First-principles data

EuIn2Se2S2 in Cccm was studied in r2SCAN+rVV10 shifted to the HSE06 gap, where its RI at 589 nm (along a) equals 2.82, its refractive index nb at 589 nm equals 2.53 and its refractive index at 589 nm for light polarized along c equals 2.72. hexagonal Cu₂ZrIn in P6₃/mmc was studied in DFT (r2SCAN), where its enthalpy of formation equals -0.28 eV/atom. Within DFT (r2SCAN), monoclinic Y₃Ru₂Sn₃ in C2/m is found to have a closest Ru–Sn contact distance of 2.61 Å, a closest Y–Ru contact distance of 2.65 Å, a closest Y–Sn contact distance of 3.17 Å and a shortest Sn–Sn distance of 3.32 Å. rhombohedral Ni₂CoTeO₆ in R3 was studied in r2SCAN+U, where its mean atoms-in-molecules (AIM) basin volume for Ni equals 8.9 Å³, its mean atoms-in-molecules (AIM) basin volume for Co equals 9.3 Å³, its mean atoms-in-molecules (AIM) basin volume for Te equals 8.7 Å³ and its mean atoms-in-molecules (AIM) basin volume for O equals 11.6 Å³. Within r2SCAN shifted to the HSE06 gap, monoclinic ordered Mg₀.₅Zn₀.₅TeO₃ in C2/c is found to have an E_onset (direct absorption, α = 1/μm) of 4.06 eV, a calculated onset energy in excess of the band gap Eg of 0.02 eV, an E_onset (direct absorption, α = 10/μm) of 4.29 eV, a direct absorption coefficient at 589 nm of 0.00 per μm and a theoretical maximum power conversion efficiency of a 0.5 μm thick solar cell from direct absorption of 0.0 %. Within DFT (r2SCAN), monoclinic Ca₂NiZn in P2₁/m is found to have an ε2 at 3 eV excluding the intraband (Drude) term of 7.1 and an ε2 at 5 eV excluding the intraband (Drude) term of 2.7. monoclinic V₃Se₂S₂ in C2/m was studied in DFT (r2SCAN), where its Fermi-level density of states equals 0.057 per eV per atom. Within DFT (r2SCAN), Ba8Pt3Au2 in C2/m (remark: metallic, and in good metals electrons carry most of the heat) is found to have a B/G ratio of 2.86, a longitudinal speed of sound of 2.28 km/s, a shear wave velocity of 1.11 km/s, an average elastic wave velocity vm of 1.25 km/s, a Debye temperature of 106 K and a minimum phonon thermal conductivity of 0.20 W/mK. Within DFT (r2SCAN), tetragonal Hf₂Sb in I4/mmm is found to have a closest Hf–Sb contact distance of 3.04 Å. Within DFT (r2SCAN), Y3RhPt2Zn2Sn in Amm2 is found to have a volume of 20.1 Å³/atom. TiCuAs2 in P4/nmm was studied in DFT (r2SCAN), where its bulk modulus K equals 115 GPa. Within DFT (r2SCAN), rhombohedral SrLa₃Pt₈ in R3m is found to have a Fermi-level density of states g(EF) in the presence of SOC of 0.55 per eV per atom. Within DFT (r2SCAN), hexagonal KNbSe₂ in P6₃/mmc is found to have an electron density-of-states effective mass of 3.5 mₑ, a conduction band effective density of states Nc at room temperature of 1.7e+20 per cm³, an energy of the next conduction band above the lowest one of 0.00 eV, an effective hole mass of 0.63 mₑ, a density of states effective mass of holes of 0.63 mₑ and an effective DOS Nv (T = 300 K) of 1.3e+19 per cm³. Within DFT (r2SCAN), hexagonal ScCo₃Ge₂ in P6/mmm is found to have a ħω_p of 3.11 eV, a root-mean-square Fermi velocity of 3.36 ×10⁵ m/s, a ρλ of 18.5 ×10⁻¹⁶ Ω m², a smallest principal plasma frequency of 2.64 eV, a largest intraband plasma frequency of 3.87 eV and a figure of merit ρλ along the optimal transport axis of 12.8 ×10⁻¹⁶ Ω m². cubic LiLuCuAl in F4̄3m was studied in DFT (r2SCAN), where its reflectance trough wavelength equals 450 nm and its minimum reflectance of the dip equals 43 %. Within r2SCAN+U, TiTaVO6 in P42nm is found to have an electron density-of-states effective mass of 8.1 mₑ, a conduction band effective density of states Nc at room temperature of 5.8e+20 per cm³, an energy of the next same-spin conduction band above the lowest conduction band of 0.00 eV, an effective hole mass of 11 mₑ, a density of states effective mass of holes of 8.1 mₑ and an effective DOS Nv (T = 300 K) of 5.7e+20 per cm³.